First-principles data

| compound | space group | system | method | density of electronic states g(E) within roughly 0.4 eV on either side of the Fermi level [states/eV per atom] |
|---|---|---|---|---|
| WSi7C8 | Pm | - | r²SCAN | 0.130 |
| GaAu4La2Si3 | P-4m2 | Va_La^{×}, supercell size: 30 atoms | r2SCAN+rVV10+SOC | 0.384 |
| NiTiSi | P-62m | Ga_Si (next to 3 Ni and 6 Ti), on 1 of 9 sublattice sites | LDA | 0.722 |
| Ti3GeN2 | P63/mmc | Va_Ge^{×}, supercell size: 48 atoms | PBEsol | 0.500 |
| Y3CoAl3Sn2 | P31m | neutral Al vacancy, 27-atom cell | MGGAC | 0.339 |
| ordered Zr0.75Ti0.25N | I4/mmm | Va_Zr^{×} (site 1 of 2), supercell size: 32 atoms | r2SCAN+rVV10 | 0.331 |
| CuPd2Mg | C2/m | - | WC | 0.238 |
| SnAu4Ca3 | R-3m | Ga_Sn, on 1 of 4 sublattice sites | MS0 | 0.377 |